Relaxed structures from a DFT study of these cases:
- C on O's site with added H near the interface of amorphous HfO2 on amorphous In3GaZn2O8
- C on O's site near the interface of amorphous HfO2 on amorphous In3GaZn2O8

They can include metastable forms and reference structures, such as a clean host or a free molecule. Learned potentials proposed many of the starting structures, and made any amorphous part.

A periodic cell (CGa10HHf40In30O159Zn20, charge +2, net moment 1 μB), relaxed in r2SCAN:
261
Lattice="11 0 0 0 11 0 0 0 26.6804" pbc="T T T"
O 4.332 5.756 0.329
In 1.726 9.267 0.282
O 5.096 10.998 0.511
O 3.476 8.27 0.73
Ga 0.827 4.096 0.757
O 10.491 5.396 0.893
In 9.624 1.838 0.972
Zn 5.076 1.869 1.088
O 0.41 7.784 1.13
O 6.999 5.304 1.427
Zn 6.903 7.393 1.435
O 7.413 9.661 1.492
O 8.852 7.344 1.583
In 9.61 9.388 1.804
O 0.579 2.62 1.917
O 0.694 10.214 1.911
In 1.868 0.959 2.016
O 1.936 5.059 1.988
In 4.86 9.506 1.972
In 3.659 6.506 2.125
Zn 7.219 0.408 2.317
In 8.88 5.254 2.331
O 3.572 2.154 2.412
Ga 0.734 6.462 2.418
O 9.232 0.401 2.482
O 6.421 2.26 2.521
Zn 5.933 4.106 2.454
O 9.136 3.189 2.756
O 5.386 7.607 2.766
O 3.127 10.41 2.932
Zn 3.027 3.796 3.278
O 2.117 7.339 3.307
O 4.603 5.008 3.46
O 5.777 10.697 3.554
O 10.507 5.896 3.66
In 1.539 9.248 3.708
Zn 4.25 0.866 3.823
O 10.265 9.067 3.893
Zn 7.758 2.423 3.969
In 10.993 3.378 3.975
O 0.697 1.251 4.24
O 7.89 5.589 4.237
In 9.947 0.109 4.505
In 5.778 6.548 4.657
In 9.239 7.35 4.663
O 1.861 3.902 4.782
O 8.005 0.662 4.936
O 7.286 8.063 4.877
In 6.64 9.912 5.313
O 3.5 1.314 5.488
O 9.783 3.607 5.631
O 7.047 3.06 5.68
O 3.844 6.866 5.664
O 1.869 9.279 5.763
Ga 8.084 4.616 5.852
In 1.544 1.133 6.203
In 2.616 5.224 6.196
O 4.756 9.664 6.339
O 6.315 5.468 6.358
Ga 3.367 8.421 6.508
O 10.678 10.995 6.495
O 9.909 7.876 6.554
Zn 5.489 3.542 6.844
Ga 4.255 0.366 6.886
In 7.631 1.392 6.945
Zn 0.323 9.121 6.944
O 7.483 10.313 7.195
O 5.569 1.52 7.402
O 1.012 5.475 7.447
O 3.817 4.174 7.484
O 8.816 5.242 7.464
In 10.583 3.92 7.645
O 2.736 0.268 7.905
O 0.853 2.203 7.911
Ga 9.168 6.978 7.932
O 9.09 2.266 8.08
Zn 6.367 5.998 8.164
O 2.863 8.027 8.25
In 10.327 0.522 8.524
O 6.335 4.028 8.807
O 7.556 7.475 8.751
O 0.501 9.7 8.839
Zn 1.487 6.66 8.93
In 7.031 9.577 9.047
Zn 2.161 1.857 9.309
O 10.439 6.952 9.283
Zn 5.422 1.233 9.389
In 4.306 4.396 9.524
In 2.636 9.731 9.485
O 4.977 10.291 9.557
O 7.285 1.179 9.707
In 8.028 3.297 9.736
O 9.055 9.952 9.703
O 10.052 4.176 9.8
O 5.282 6.367 9.823
O 3.998 2.371 9.874
O 2.645 5.582 10.212
Ga 10.524 8.725 10.216
O 10.45 1.116 10.496
O 1.389 7.971 10.678
O 2.33 0.363 10.758
Ga 9.819 5.829 10.774
In 7.027 6.988 10.977
In 3.764 7.134 11.066
O 6.675 9.023 11.148
In 8.545 0.474 11.187
O 1.67 2.887 11.17
O 8.009 5.172 11.209
O 9.177 7.571 11.316
Ga 5.165 10.043 11.495
In 10.635 2.939 11.563
O 3.583 9.075 11.643
Zn 0.746 0.295 11.806
O 8.545 2.604 11.782
In 3.546 1.838 11.889
O 10.813 9.605 12.039
O 4.024 4.031 12.058
In 2.017 4.732 12.081
O 5.46 0.787 12.158
O 10.866 5.15 12.195
H 6.206 2.955 12.342
O 5.431 6.677 12.546
In 1.391 8.29 12.748
Zn 8.145 4.158 12.913
O 8.116 10.628 13.009
In 9.18 8.707 13.073
O 10.908 1.426 13.169
Ga 4.985 5.032 13.238
O 2.598 6.507 13.198
C 6.231 3.401 13.339
O 2.809 1.04 13.679
O 5.295 9.804 13.716
O 10.763 7.434 13.858
O 1.286 3.872 13.981
Zn 5.893 7.969 13.974
Hf 6.498 0.348 14.066
O 7.756 7.676 14.07
O 5.92 2.449 14.288
Zn 3.451 10.301 14.328
O 9.18 4.576 14.432
Hf 0.019 5.53 14.379
O 2.273 8.723 14.618
Zn 9.825 0.693 14.733
Hf 1.25 1.972 14.7
O 4.399 5.244 14.989
Hf 3.127 6.982 15.326
O 8.108 0.356 15.406
O 0.519 10.918 15.383
Zn 8.375 6.758 15.575
O 10.474 2.426 15.665
O 4.899 7.964 15.663
O 1.523 5.853 15.849
Hf 5.847 3.937 15.853
O 5.767 0.146 16.107
O 10.035 5.942 16.241
O 6.956 5.505 16.304
O 3.128 10.568 16.266
O 2.441 2.204 16.364
O 7.494 2.811 16.371
Hf 9.282 3.845 16.446
Hf 1.333 9.72 16.719
O 7.605 7.972 17.026
Hf 4.181 0.983 17.183
O 4.748 3.108 17.17
Hf 5.778 9.007 17.16
Hf 7.755 0.95 17.315
O 2.45 7.829 17.253
O 10.759 8.3 17.375
O 0.088 4.123 17.625
Hf 0.651 6.441 17.657
O 9.457 10.735 17.689
Hf 1.919 3.31 17.944
O 9.218 2.133 18.242
O 8.586 4.71 18.186
Hf 7.098 6.089 18.289
Hf 9.015 8.855 18.342
O 5.287 7.583 18.416
O 5.98 1.287 18.473
O 4.432 10.135 18.454
O 7.172 10.051 18.458
O 1.296 10.727 18.477
O 2.169 5.173 18.723
O 3.346 2.016 18.839
O 5.807 4.872 19.014
O 0.858 2.161 19.179
Hf 10.454 0.606 19.265
Hf 3.576 8.232 19.438
Hf 5.252 3.054 19.484
Hf 9.985 3.725 19.47
O 10.664 5.921 19.49
O 8.314 7.246 19.489
O 1.487 7.764 19.744
O 10.001 9.52 19.996
Hf 5.911 10.767 20.073
Hf 2.466 0.746 20.21
O 6.826 2.62 20.553
Hf 1.505 5.811 20.642
O 3.626 6.631 20.634
O 9.775 1.99 20.718
O 8.636 4.592 20.695
O 4.52 1.069 20.801
O 2.688 9.764 20.759
O 5.032 9.097 20.865
O 0.598 0.229 21.045
O 4.294 3.759 21.149
O 0.419 4.047 21.058
Hf 9.28 6.404 21.147
Hf 0.677 9.107 21.222
O 7.365 10.71 21.372
O 2.265 1.996 21.788
O 0.093 7.026 21.876
Hf 0.247 2.195 22.144
Hf 7.519 3.583 22.089
O 8.034 7.659 22.106
Hf 4.374 5.551 22.247
O 6.391 5.276 22.378
O 2.244 5.682 22.523
Hf 3.89 9.177 22.63
Hf 4.16 2.205 22.689
Hf 8.211 9.573 22.687
O 1.956 8.603 22.836
O 10.221 9.425 22.811
O 4.176 0.073 23.14
O 8.83 5.36 23.07
O 6.207 2.415 23.273
O 8.963 2.634 23.292
O 4.8 7.419 23.264
O 4.03 4.1 23.635
O 0.584 0.715 23.744
O 0.463 3.306 23.845
Hf 7.251 6.634 23.824
Hf 1.347 6.901 23.847
O 7.265 8.691 24.271
O 8.627 10.953 24.256
O 3.234 1.885 24.591
Hf 9.738 4.24 24.578
Hf 7.541 1.72 24.699
Hf 10.508 10.273 24.724
O 6.137 0.223 24.919
O 10.927 5.943 24.904
O 3.746 9.225 24.865
O 5.752 5.824 24.999
O 2.805 6.325 25.041
Hf 4.129 0.149 25.283
Hf 1.181 1.915 25.295
O 0.587 8.527 25.252
O 8.032 3.545 25.474
O 8.411 6.287 25.481
Hf 3.855 4.321 25.616
Hf 4.48 7.403 25.618
Hf 7.265 9.919 26.104
O 10.855 0.575 26.228
O 10.588 3.124 26.205
O 9.279 9.171 26.225
O 2.16 3.534 26.298
Zn 6.746 4.703 26.306
O 5.293 3.162 26.371
Hf 10.026 7.137 26.369
O 2.393 0.33 26.52
O 7.933 0.984 26.643
O 6.05 8.294 26.562

A periodic cell (CGa10HHf40In30O159Zn20, charge +2, net moment 1 μB), relaxed in r2SCAN:
261
Lattice="11 0 0 0 11 0 0 0 26.6804" pbc="T T T"
O 7.897 0.927 0.028
O 4.347 5.719 0.333
In 1.719 9.244 0.269
O 5.059 0.002 0.537
Ga 0.845 4.073 0.744
O 3.464 8.243 0.735
O 10.512 5.386 0.915
In 9.636 1.821 0.953
Zn 5.024 1.882 1.061
O 0.386 7.784 1.141
O 6.991 5.309 1.435
Zn 6.914 7.4 1.446
O 7.431 9.601 1.485
O 8.852 7.33 1.621
In 9.653 9.371 1.796
O 0.573 2.609 1.919
O 0.724 10.194 1.936
In 1.87 0.944 2.023
O 1.935 5.03 2.007
In 4.83 9.49 1.965
Zn 7.2 0.423 2.135
In 3.656 6.484 2.108
In 8.877 5.242 2.33
O 3.556 2.16 2.408
Zn 5.914 4.111 2.448
Ga 0.729 6.446 2.411
O 9.215 0.38 2.473
O 6.391 2.256 2.511
O 9.121 3.178 2.763
O 5.381 7.599 2.77
O 3.14 10.407 2.983
Zn 3.015 3.783 3.313
O 2.12 7.311 3.31
O 4.592 5.003 3.484
O 5.827 10.704 3.498
O 10.509 5.88 3.67
Zn 4.303 0.878 3.791
In 1.571 9.222 3.758
Zn 7.73 2.372 3.945
O 10.288 9.076 3.903
In 10.981 3.402 3.959
O 0.697 1.282 4.233
O 7.886 5.615 4.232
In 9.967 0.117 4.512
In 5.77 6.562 4.656
In 9.243 7.366 4.66
O 1.855 3.864 4.842
O 7.277 8.066 4.924
O 8.03 0.675 4.958
In 6.654 9.939 5.3
O 3.543 1.396 5.436
O 9.802 3.652 5.644
O 7.067 3.071 5.669
O 3.879 6.89 5.743
Ga 8.11 4.626 5.822
O 1.885 9.182 5.823
In 1.566 1.33 6.181
In 2.63 5.247 6.203
O 6.293 5.438 6.347
O 4.753 9.727 6.325
O 10.725 0.087 6.514
O 9.901 7.978 6.531
Ga 3.414 8.445 6.598
Ga 4.269 0.445 6.844
Zn 5.515 3.571 6.827
In 7.657 1.419 6.964
Zn 0.319 9.208 6.964
O 7.45 10.357 7.204
O 5.58 1.59 7.407
O 8.8 5.358 7.408
O 1.03 5.559 7.443
O 3.84 4.181 7.48
In 10.564 4.019 7.662
O 2.733 0.39 7.829
O 0.866 2.333 7.913
Ga 9.13 7.106 7.906
O 9.096 2.327 8.088
Zn 6.468 6.025 8.144
O 2.995 8.1 8.417
In 10.366 0.599 8.559
O 7.536 7.582 8.734
O 6.372 4.049 8.776
O 0.549 9.755 8.867
Zn 1.402 6.697 8.971
In 7.046 9.702 9.101
O 10.393 7.043 9.248
Zn 5.43 1.318 9.419
Zn 2.128 2.058 9.353
In 2.663 9.967 9.435
In 4.367 4.443 9.536
O 4.939 10.401 9.587
O 7.296 1.183 9.727
In 8.044 3.342 9.748
O 9.092 10.045 9.718
O 10.05 4.269 9.783
O 5.347 6.387 9.751
O 4.006 2.45 9.897
O 2.69 5.629 10.166
Ga 10.533 8.8 10.258
O 10.457 1.23 10.519
In 3.741 7.377 10.595
O 2.285 0.53 10.719
O 1.293 7.87 10.728
Ga 9.814 5.941 10.758
In 6.997 7.086 11.031
O 6.606 9.108 11.135
O 1.671 3.028 11.16
O 8.01 5.287 11.152
In 8.574 0.563 11.261
O 9.163 7.684 11.316
O 3.485 9.156 11.55
In 10.643 3.056 11.608
Ga 5.109 10.133 11.574
O 8.524 2.725 11.771
Zn 0.775 0.385 11.876
In 3.526 1.937 11.935
O 4.034 4.087 12.101
In 2.033 4.869 12.065
O 10.848 9.681 12.055
O 5.4 0.9 12.231
O 10.852 5.253 12.167
O 5.281 6.818 12.464
H 6.2 2.819 12.813
In 1.383 8.322 12.777
Zn 8.21 4.333 12.868
O 8.07 10.687 13.039
In 9.148 8.789 13.108
O 10.784 1.496 13.154
Ga 4.972 5.179 13.214
C 6.363 3.726 13.396
O 2.283 6.47 13.437
O 2.562 0.974 13.545
O 5.179 9.85 13.643
O 1.196 3.887 13.917
O 10.7 7.55 13.913
O 7.687 7.644 13.982
Zn 5.83 8.035 13.952
Hf 6.352 0.397 14.227
O 9.221 4.678 14.403
Hf 0.089 5.642 14.397
Zn 3.363 10.37 14.35
Zn 9.751 0.71 14.689
Hf 1.165 2.028 14.698
O 2.249 8.769 14.687
O 4.397 5.314 14.969
O 5.199 1.956 15.07
O 8.055 0.403 15.411
Hf 3.108 6.993 15.39
O 0.457 10.954 15.385
Zn 8.323 6.74 15.523
O 10.386 2.437 15.646
O 4.887 7.972 15.655
Hf 5.771 3.895 15.806
O 1.534 5.824 15.946
O 5.797 10.763 16.149
O 2.456 2.408 16.22
O 7.474 2.807 16.337
O 6.987 5.422 16.311
O 10.034 5.979 16.254
O 3.079 10.745 16.29
Hf 9.231 3.909 16.418
Hf 1.33 9.745 16.68
Hf 4.314 1.206 16.85
O 7.634 7.937 17.018
Hf 5.797 8.934 17.189
Hf 7.783 0.933 17.331
O 4.684 3.423 17.337
O 2.486 7.847 17.292
O 10.789 8.304 17.379
O 0.092 4.092 17.602
Hf 0.636 6.438 17.701
O 9.473 10.692 17.667
Hf 1.964 3.323 17.917
O 8.606 4.656 18.208
O 5.932 1.282 18.305
O 9.209 2.079 18.27
Hf 7.07 6.032 18.313
Hf 9.022 8.815 18.33
O 5.291 7.385 18.403
O 4.479 9.905 18.512
O 7.207 10.029 18.497
O 1.275 10.676 18.476
O 3.353 1.903 18.663
O 2.168 5.162 18.745
O 0.873 2.128 19.135
Hf 10.463 0.558 19.252
O 5.975 4.819 19.309
Hf 10.023 3.671 19.447
Hf 3.589 8.147 19.369
Hf 5.239 3.002 19.46
O 10.659 5.865 19.511
O 8.322 7.187 19.477
O 1.468 7.705 19.729
O 9.997 9.477 19.998
Hf 5.89 10.692 20.032
Hf 2.492 0.67 20.08
O 6.818 2.439 20.518
O 4.509 1.031 20.719
O 9.808 1.938 20.728
O 8.69 4.504 20.734
Hf 1.512 5.768 20.66
O 3.61 6.58 20.66
O 2.706 9.699 20.725
O 5.074 9.032 20.902
O 0.631 0.176 21.012
O 0.469 3.985 21.046
O 4.282 3.687 21.14
Hf 9.277 6.349 21.138
Hf 0.692 9.066 21.193
O 7.33 10.651 21.375
O 2.296 1.918 21.712
O 0.087 6.976 21.887
Hf 7.489 3.475 22.014
Hf 0.317 2.135 22.088
O 8.022 7.614 22.098
Hf 4.389 5.49 22.216
O 6.403 5.194 22.387
O 2.252 5.626 22.547
Hf 3.899 9.124 22.588
Hf 4.142 2.138 22.652
Hf 8.197 9.529 22.67
O 1.954 8.556 22.821
O 10.209 9.404 22.801
O 4.193 0.02 23.119
O 8.846 5.35 23.094
O 6.184 2.35 23.274
O 8.877 2.599 23.31
O 4.795 7.36 23.279
O 4.028 4.043 23.62
O 0.603 0.659 23.738
O 0.432 3.235 23.822
Hf 7.254 6.574 23.801
Hf 1.348 6.86 23.832
O 7.26 8.637 24.27
O 8.597 10.91 24.288
O 3.212 1.824 24.562
Hf 9.726 4.184 24.551
Hf 7.498 1.706 24.708
Hf 10.504 10.238 24.696
O 6.125 0.172 24.941
O 10.925 5.896 24.905
O 3.737 9.185 24.866
O 5.754 5.78 25
O 2.801 6.292 25.062
O 0.58 8.489 25.249
Hf 4.119 0.104 25.266
Hf 1.178 1.878 25.28
O 8.065 3.483 25.548
O 8.393 6.26 25.509
Hf 3.869 4.295 25.591
Hf 4.48 7.366 25.591
Hf 7.284 9.856 26.055
O 10.836 0.551 26.218
O 10.613 3.112 26.207
O 9.289 9.128 26.228
O 5.318 3.125 26.327
O 2.181 3.495 26.292
Zn 6.773 4.695 26.305
Hf 10.033 7.095 26.348
O 2.383 0.3 26.522
O 6.039 8.278 26.576

A periodic cell (CGa10HHf40In30O159Zn20, charge +2, net moment 1 μB), relaxed in r2SCAN:
261
Lattice="11 0 0 0 11 0 0 0 26.6804" pbc="T T T"
O 4.327 5.758 0.325
In 1.722 9.278 0.295
O 5.099 0.003 0.511
O 3.475 8.278 0.73
Ga 0.821 4.109 0.765
O 10.482 5.407 0.896
In 9.617 1.847 0.982
Zn 5.08 1.876 1.097
O 0.399 7.799 1.141
O 6.998 5.31 1.429
Zn 6.897 7.399 1.432
O 7.398 9.677 1.494
O 8.843 7.357 1.586
In 9.603 9.398 1.813
O 0.576 2.633 1.926
O 0.691 10.229 1.92
In 1.864 0.973 2.03
O 1.931 5.074 1.991
In 4.86 9.517 1.983
In 3.657 6.512 2.125
In 8.877 5.266 2.341
Zn 7.216 0.41 2.354
O 3.574 2.163 2.422
Ga 0.732 6.477 2.427
O 9.226 0.409 2.492
O 6.425 2.267 2.528
Zn 5.937 4.114 2.465
O 9.135 3.2 2.767
O 5.383 7.614 2.763
O 3.125 10.421 2.936
Zn 3.027 3.807 3.288
O 2.119 7.356 3.305
O 4.603 5.019 3.463
O 5.77 10.704 3.573
O 10.502 5.915 3.667
In 1.534 9.262 3.717
Zn 4.242 0.873 3.84
O 10.259 9.079 3.9
Zn 7.757 2.44 3.985
In 10.993 3.387 3.99
O 7.884 5.599 4.245
O 0.696 1.261 4.253
In 9.942 0.12 4.52
In 5.772 6.562 4.665
In 9.234 7.363 4.676
O 1.859 3.93 4.785
O 8 0.675 4.948
O 7.281 8.079 4.875
In 6.638 9.922 5.338
O 3.494 1.322 5.504
O 9.781 3.623 5.641
O 7.043 3.076 5.694
O 3.837 6.883 5.666
O 1.863 9.303 5.769
Ga 8.079 4.632 5.867
In 1.541 1.125 6.223
In 2.612 5.24 6.214
O 6.313 5.492 6.372
O 4.752 9.677 6.354
O 10.67 0.001 6.508
Ga 3.36 8.437 6.516
O 9.903 7.891 6.565
Ga 4.254 0.38 6.906
Zn 5.489 3.56 6.861
In 7.622 1.406 6.964
Zn 0.324 9.127 6.964
O 7.478 10.328 7.217
O 5.563 1.538 7.425
O 3.818 4.195 7.498
O 8.815 5.258 7.474
O 1.015 5.486 7.473
In 10.584 3.932 7.659
O 2.738 0.269 7.927
O 0.856 2.21 7.923
Ga 9.159 6.995 7.945
O 9.086 2.283 8.089
Zn 6.358 6.024 8.18
O 2.847 8.039 8.248
In 10.321 0.534 8.536
O 6.334 4.049 8.813
O 7.549 7.499 8.766
O 0.498 9.715 8.852
Zn 1.494 6.667 8.964
In 7.03 9.604 9.082
Zn 2.166 1.854 9.326
O 10.43 6.969 9.293
Zn 5.413 1.248 9.419
In 4.309 4.41 9.54
In 2.642 9.72 9.514
O 4.986 10.304 9.595
O 7.28 1.193 9.721
In 8.026 3.321 9.744
O 9.05 9.974 9.731
O 10.053 4.197 9.806
O 3.995 2.391 9.905
O 5.286 6.381 9.855
O 2.658 5.589 10.246
Ga 10.52 8.739 10.223
O 10.45 1.139 10.497
O 1.373 7.976 10.687
O 2.341 0.366 10.772
Ga 9.822 5.847 10.789
In 7.031 7.005 10.995
In 8.544 0.515 11.213
O 1.667 2.884 11.192
O 8.015 5.193 11.225
In 3.788 7.104 11.153
O 6.685 9.042 11.198
O 9.175 7.588 11.333
Ga 5.162 10.052 11.54
In 10.63 2.963 11.566
O 3.581 9.065 11.646
Zn 0.749 0.311 11.804
O 8.543 2.639 11.774
In 3.537 1.853 11.929
O 10.813 9.622 12.041
O 4.035 4.033 12.13
In 2.037 4.716 12.111
O 5.438 0.81 12.202
O 10.895 5.172 12.192
H 6.216 2.861 12.452
O 5.455 6.652 12.6
In 1.363 8.273 12.755
Zn 8.109 4.165 12.934
In 9.171 8.768 13.063
O 8.117 10.719 13.062
O 10.843 1.41 13.151
O 2.596 6.496 13.22
Ga 5.049 4.99 13.321
C 6.244 3.366 13.421
O 2.74 1.027 13.694
O 5.26 9.817 13.712
O 10.73 7.441 13.869
O 1.26 3.844 13.999
Zn 5.882 7.989 13.986
Hf 6.445 0.378 14.127
O 7.755 7.828 14.131
Zn 3.4 10.287 14.312
O 5.918 2.494 14.427
O 9.208 4.604 14.404
Hf 0.031 5.53 14.371
O 2.246 8.694 14.617
Zn 9.723 0.668 14.689
Hf 1.142 1.942 14.698
O 4.459 5.264 15.071
Hf 3.127 6.98 15.347
O 0.407 10.857 15.366
O 8.039 0.352 15.472
Zn 8.476 6.836 15.521
O 10.333 2.411 15.627
O 4.898 7.969 15.682
O 1.541 5.826 15.851
O 5.695 0.062 16.138
Hf 5.796 3.999 16.143
O 7.176 5.502 16.216
O 10.06 5.95 16.245
O 3.061 10.484 16.254
O 2.191 2.01 16.431
Hf 9.22 3.885 16.425
O 7.441 2.817 16.483
Hf 1.254 9.713 16.721
O 4.454 2.893 16.978
O 7.605 7.947 17.056
Hf 4.085 0.891 17.184
Hf 5.774 8.995 17.173
O 2.432 7.803 17.273
Hf 7.742 0.95 17.37
O 10.739 8.275 17.407
O 0.062 4.088 17.605
Hf 0.656 6.41 17.652
O 9.451 10.714 17.722
Hf 1.893 3.256 17.931
O 8.592 4.713 18.223
Hf 7.127 6.104 18.178
O 9.199 2.101 18.301
O 5.747 4.627 18.273
O 5.307 7.524 18.428
Hf 9.01 8.843 18.376
O 5.93 1.27 18.491
O 7.159 10.04 18.486
O 4.412 10.065 18.47
O 1.268 10.714 18.496
O 2.153 5.143 18.719
O 3.308 1.974 18.873
O 0.831 2.159 19.214
Hf 10.437 0.596 19.296
Hf 5.195 3.024 19.43
Hf 3.565 8.208 19.43
Hf 9.992 3.709 19.473
O 10.673 5.913 19.495
O 8.292 7.211 19.485
O 1.498 7.754 19.776
O 9.978 9.492 20.041
Hf 5.886 10.731 20.084
Hf 2.444 0.734 20.247
O 6.801 2.797 20.473
Hf 1.508 5.786 20.637
O 3.646 6.597 20.615
O 8.674 4.593 20.718
O 4.537 1.087 20.808
O 9.76 1.984 20.754
O 2.691 9.756 20.774
O 5.028 9.074 20.886
O 0.585 0.219 21.074
O 4.302 3.812 21.085
O 0.42 4.039 21.074
Hf 9.281 6.413 21.143
Hf 0.677 9.093 21.243
O 7.352 10.74 21.369
O 2.265 2.005 21.803
O 0.09 7.022 21.888
Hf 7.519 3.62 22.09
O 8.037 7.675 22.104
Hf 0.233 2.203 22.164
O 6.386 5.308 22.344
Hf 4.363 5.572 22.263
O 2.243 5.693 22.524
Hf 3.882 9.186 22.645
Hf 4.161 2.211 22.681
Hf 8.218 9.59 22.677
O 10.224 9.423 22.832
O 1.953 8.607 22.855
O 4.166 0.087 23.14
O 8.805 5.367 23.082
O 6.216 2.419 23.235
O 8.97 2.651 23.295
O 4.798 7.43 23.271
O 4.033 4.094 23.618
O 0.584 0.724 23.761
Hf 7.242 6.66 23.824
O 0.463 3.318 23.86
Hf 1.335 6.903 23.852
O 8.63 10.971 24.246
O 7.265 8.718 24.258
O 3.239 1.902 24.596
Hf 9.733 4.247 24.585
Hf 7.542 1.732 24.691
Hf 10.503 10.281 24.737
O 6.132 0.243 24.915
O 10.914 5.953 24.911
O 3.75 9.236 24.87
O 5.742 5.822 24.985
O 2.803 6.324 25.033
Hf 4.126 0.163 25.29
Hf 1.178 1.923 25.309
O 0.583 8.533 25.265
O 8.019 3.559 25.467
O 8.394 6.32 25.485
Hf 3.852 4.319 25.608
Hf 4.473 7.407 25.624
Hf 7.256 9.937 26.107
O 10.855 0.584 26.242
O 10.579 3.132 26.214
O 9.269 9.188 26.232
O 2.155 3.547 26.304
Zn 6.737 4.715 26.308
O 5.287 3.165 26.371
Hf 10.016 7.15 26.376
O 2.393 0.343 26.526
O 6.057 8.293 26.547
O 7.937 0.997 26.632
